| Crystal | Symmetry | Functional | Magnetic moment [μB per atom] |
|---|---|---|---|
| TlFeSe2 | C2/m | r2SCAN+rVV10 | 0.00 |
| Cs$_2$PuBr$_2$Cl$_4$ | I4/mmm, #139 | r2SCAN+U | 0.00 |
| Ta2FeCo9 | P4/mmm | r2SCAN | 1.03 |
| Sc$_2$V$_4$Ga$_3$C$_3$ | C2/c, #15 | r2SCAN | 0.08 |
| Co$_2$Ni$_3$Pd | R-3m, #166 | r2SCAN | 1.08 |
| Cs$_3$Th$_2$PuSe$_6$ | C2/m, #12 | r2SCAN+rVV10 | 0.54 |
| YTe | P6$_3$/mmc, #194 | r2SCAN+rVV10 | 0.00 |
| Sr$_4$MnRe$_2$O$_{12}$ | R-3m, #166 | r2SCAN+U | 0.00 |